Simulation summary

* diffusion of the substitutional Mn–Ru-vacancy pair along the Σ3 (112)[1-10] STGB of CsCl-type RuAl: RPBE (remark: not checked against measurements) defect segregation energy, E$_{seg}$, from the RuAl bulk to the boundary (negative for attraction) -0.33 eV